Task: estimate the TASK result for Ti_In near the a-HfO₂/a-In₂O₃ interface (d_int = 3.0 Å (in a-In₂O₃, from interface #1)) (remark: one site in one model; a metastable level in HSE06; the glass itself may hold the carrier; the same calculation in HSE06 missed its lab check).
Answer: (+3/+2) charge transition level above the VBM of amorphous In₂O₃ 0.84 eV and (+2/+1) charge transition level above the VBM of amorphous In₂O₃ 0.21 eV